DFT results

Formula, Symmetry, System, Method, Result, experiment
W2O5 (tungsten(V) oxide), Cmmm, -, rev-vdW-DF2, DOS within ~0.4 eV of EF 0.265 states/eV per atom, -
ScNi6AsP3, P-6m2, +2.4% uniaxial strain along [0001], r2SCAN, DOS within ~0.4 eV of EF 0.517 states/eV per atom, -
ZnPb4Se4S4, R3m, -, RPBE, DOS within ~0.4 eV of EF 0.583 states/eV per atom, -
NbMoO4, Pmn21, -, r2SCAN, DOS within ~0.4 eV of EF 0.404 states/eV per atom, -
FeMnNi, Fmm2, +2% uniaxial strain along [100], PBE, "DOS within ~0.4 eV of EF 1.333 states/eV per atom; maximum atom-resolved spin moment 2.055 μ_B; strain energy 2.233 meV/atom; σ (uniaxial, tension positive) 3.130 GPa", -
AgZr2, Cmcm, -, PBEsol, DOS within ~0.4 eV of EF 1.131 states/eV per atom, -
HfZrNb2W2, Pmma, on the lattice of HfZrV2W2, LDA, DOS within ~0.4 eV of EF 0.758 states/eV per atom, -
SiWO5, Amm2, -, PBE, DOS within ~0.4 eV of EF 0.167 states/eV per atom, -
Nb3TaO8, C222, -, revTPSS, DOS within ~0.4 eV of EF 0.205 states/eV per atom, -
Mo4SeTe7, Pm, -, PBE+D3(BJ), DOS within ~0.4 eV of EF 0.357 states/eV per atom, -
HfZr2N3, P-6m2, -0.5% biaxial strain in the (0001) plane, RPBE, DOS within ~0.4 eV of EF 0.259 states/eV per atom, -
gamma-iron(II) orthosilicate, Fd-3m, -, WC, DOS within ~0.4 eV of EF 0.401 states/eV per atom; spin polarization around the Fermi energy -99.46 %; maximum atom-resolved spin moment 3.505 μ_B, "Fe2SiO4 (fayalite, Pnma): ordered moment 3.83 μB (for Fe, 35 K, M2 site, neutron diffraction)"